First-principles data

When C11H7ClFN3O (P-1, triclinic) is calculated with r²SCAN+rVV10, the DOS effective mass md* of the conduction band is 6.9 m0, the CB effective density of states at 300 K is 4.5e+20 cm⁻³, the energy distance from the lowest conduction band to the next is 0.06 eV, the hole mass is 2.8 m0, the mdh* is 6.7 m0 and the NV (300 K) is 4.3e+20 cm⁻³. When Sr14Nb6O29 (P1, triclinic) is calculated with r²SCAN, the DOS effective mass md* of the conduction band is 2.8 m0, the CB effective density of states at 300 K is 1.2e+20 cm⁻³, the energy distance from the lowest conduction band to the next is 0.11 eV, the hole mass is 8.8 m0, the mdh* is 7.1 m0 and the NV (300 K) is 4.8e+20 cm⁻³. When C14H15NO (Pc) is calculated with r²SCAN+rVV10, the DOS effective mass md* of the conduction band is 2.8 m0, the CB effective density of states at 300 K is 1.2e+20 cm⁻³, the energy distance from the lowest conduction band to the next is 0.04 eV, the hole mass is 6.5 m0, the mdh* is 4.8 m0 and the NV (300 K) is 2.6e+20 cm⁻³. When BaPaTaO6 (P-31c, trigonal) is calculated with r²SCAN, the DOS effective mass md* of the conduction band is 19 m0, the CB effective density of states at 300 K is 2e+21 cm⁻³, the energy distance from the lowest conduction band to the next is 0.00 eV, the hole mass is 2.6 m0, the mdh* is 4.9 m0 and the NV (300 K) is 2.7e+20 cm⁻³. When Ba2Ag2NpS5 (C2/m, monoclinic) is calculated with r²SCAN+rVV10, the DOS effective mass md* of the conduction band is 4.8 m0, the CB effective density of states at 300 K is 2.7e+20 cm⁻³, the E(next same-spin CB) − E(lowest CB) is 0.00 eV, the energy of the opposite-spin conduction band minimum above the CBM is 0.76 eV, the hole mass is 1.1 m0 and the mdh* is 0.79 m0. When Cs2TiOF4 (Cmcm, orthorhombic) is calculated with r²SCAN, the DOS effective mass md* of the conduction band is 15 m0, the CB effective density of states at 300 K is 1.5e+21 cm⁻³, the energy distance from the lowest conduction band to the next is 0.00 eV, the hole mass is 4.6 m0, the mdh* is 8.6 m0 and the NV (300 K) is 6.3e+20 cm⁻³. When Pb2Pa2S7 (Imm2, orthorhombic) is calculated with r²SCAN, the DOS effective mass md* of the conduction band is 16 m0, the CB effective density of states at 300 K is 1.7e+21 cm⁻³, the energy distance from the lowest conduction band to the next is 0.01 eV, the hole mass is 0.50 m0, the mdh* is 1.1 m0 and the NV (300 K) is 2.7e+19 cm⁻³. When K6Na3AlSb4 (P63/mmc, hexagonal) is calculated with r²SCAN+rVV10, the DOS effective mass md* of the conduction band is 0.27 m0, the CB effective density of states at 300 K is 3.5e+18 cm⁻³, the energy distance from the lowest conduction band to the next is 0.20 eV, the hole mass is 1.0 m0, the mdh* is 3.1 m0 and the NV (300 K) is 1.4e+20 cm⁻³. We ran r²SCAN+rVV10 on C4H4Mo2N2O6 (Pbca, orthorhombic) and found that its DOS effective mass md* of the conduction band is 1.5 m0, its CB effective density of states at 300 K is 4.7e+19 cm⁻³, its energy distance from the lowest conduction band to the next is 0.00 eV, its hole mass is 1.5 m0, its mdh* is 3.4 m0 and its NV (300 K) is 1.5e+20 cm⁻³. We ran r²SCAN+rVV10 on titanium disulfide (R-3m, rhombohedral) and found that its DOS effective mass md* of the conduction band is 1.9 m0, its CB effective density of states at 300 K is 6.3e+19 cm⁻³, its energy distance from the lowest conduction band to the next is 0.12 eV, its hole mass is 0.26 m0, its mdh* is 0.76 m0 and its NV (300 K) is 1.7e+19 cm⁻³. We ran r²SCAN+rVV10 on CuScTe2 (R3m, rhombohedral) and found that its DOS effective mass md* of the conduction band is 2.3 m0, its CB effective density of states at 300 K is 8.7e+19 cm⁻³, its energy distance from the lowest conduction band to the next is 1.38 eV, its hole mass is 0.31 m0, its mdh* is 0.55 m0 and its NV (300 K) is 1e+19 cm⁻³. When magnesium aluminate (P3m1, trigonal) is calculated with r²SCAN, the DOS effective mass md* of the conduction band is 0.42 m0, the CB effective density of states at 300 K is 6.7e+18 cm⁻³, the energy distance from the lowest conduction band to the next is 1.07 eV, the hole mass is 6.8 m0, the mdh* is 15 m0 and the NV (300 K) is 1.4e+21 cm⁻³. We ran r²SCAN+rVV10 on K2LiTmCl6 (P21/c) and found that its DOS effective mass md* of the conduction band is 6.4 m0, its CB effective density of states at 300 K is 4.1e+20 cm⁻³, its energy distance from the lowest conduction band to the next is 0.00 eV, its hole mass is 5.1 m0, its mdh* is 12 m0 and its NV (300 K) is 1.1e+21 cm⁻³. When Cs2AgTaS4 (Fddd) is calculated with r²SCAN+rVV10, the DOS effective mass md* of the conduction band is 3.2 m0, the CB effective density of states at 300 K is 1.4e+20 cm⁻³, the energy distance from the lowest conduction band to the next is 0.00 eV, the hole mass is 2.1 m0, the mdh* is 5.2 m0 and the NV (300 K) is 3e+20 cm⁻³. When ZnSnP2O7 (P-1, triclinic) is calculated with r²SCAN, the DOS effective mass md* of the conduction band is 3.3 m0, the CB effective density of states at 300 K is 1.5e+20 cm⁻³, the energy distance from the lowest conduction band to the next is 0.37 eV, the hole mass is 2.0 m0, the mdh* is 3.3 m0 and the NV (300 K) is 1.5e+20 cm⁻³. We ran r²SCAN+rVV10 on bromophenylboronic acid (P-1, triclinic) and found that its DOS effective mass md* of the conduction band is 2.8 m0, its CB effective density of states at 300 K is 1.2e+20 cm⁻³, its energy distance from the lowest conduction band to the next is 0.01 eV, its hole mass is 2.4 m0, its mdh* is 4.0 m0 and its NV (300 K) is 2e+20 cm⁻³. We ran r²SCAN on Rb2Pu(PO4)2 (P-3, trigonal) and found that its DOS effective mass md* of the conduction band is 24 m0, its CB effective density of states at 300 K is 2.9e+21 cm⁻³, its E(next same-spin CB) − E(lowest CB) is 0.36 eV, its energy of the opposite-spin conduction band minimum above the CBM is 0.99 eV, its hole mass is 23 m0 and its mdh* is 12 m0. When CeMgI6 (P-31m, trigonal) is calculated with r²SCAN+rVV10, the DOS effective mass md* of the conduction band is 32 m0, the CB effective density of states at 300 K is 4.5e+21 cm⁻³, the energy distance from the lowest conduction band to the next is 0.11 eV, the hole mass is 1.3 m0, the mdh* is 1.9 m0 and the NV (300 K) is 6.7e+19 cm⁻³. We ran r²SCAN on KNa2MgH5 (Immm, orthorhombic) and found that its DOS effective mass md* of the conduction band is 0.90 m0, its CB effective density of states at 300 K is 2.2e+19 cm⁻³, its energy distance from the lowest conduction band to the next is 0.98 eV, its hole mass is 1.1 m0, its mdh* is 2.0 m0 and its NV (300 K) is 6.8e+19 cm⁻³. When La3Os2O10 (C2/m, monoclinic) is calculated with r²SCAN, the DOS effective mass md* of the conduction band is 12 m0, the CB effective density of states at 300 K is 1e+21 cm⁻³, the E(next same-spin CB) − E(lowest CB) is 0.05 eV, the hole mass is 7.5 m0, the mdh* is 6.7 m0 and the NV (300 K) is 4.3e+20 cm⁻³. We ran r²SCAN+rVV10 on CsTl2PBr6 (R3m, rhombohedral) and found that its DOS effective mass md* of the conduction band is 0.82 m0, its CB effective density of states at 300 K is 1.9e+19 cm⁻³, its energy distance from the lowest conduction band to the next is 0.30 eV, its hole mass is 1.4 m0, its mdh* is 4.0 m0 and its NV (300 K) is 2e+20 cm⁻³. When TiVSe2I2 (Imm2, orthorhombic) is calculated with r²SCAN+rVV10, the DOS effective mass md* of the conduction band is 7.0 m0, the CB effective density of states at 300 K is 4.7e+20 cm⁻³, the E(next same-spin CB) − E(lowest CB) is 0.43 eV, the energy of the opposite-spin conduction band minimum above the CBM is 0.34 eV, the hole mass is 6.2 m0 and the mdh* is 4.9 m0. When indium fluoride (Im-3, cubic) is calculated with r²SCAN, the DOS effective mass md* of the conduction band is 0.50 m0, the CB effective density of states at 300 K is 8.8e+18 cm⁻³, the energy distance from the lowest conduction band to the next is 4.15 eV, the hole mass is 3.6 m0, the mdh* is 15 m0 and the NV (300 K) is 1.5e+21 cm⁻³. When K2Sc2US6 (C2/m, monoclinic) is calculated with r²SCAN+rVV10, the DOS effective mass md* of the conduction band is 14 m0, the CB effective density of states at 300 K is 1.3e+21 cm⁻³, the E(next same-spin CB) − E(lowest CB) is 0.22 eV, the hole mass is 23 m0, the mdh* is 13 m0 and the NV (300 K) is 1.2e+21 cm⁻³.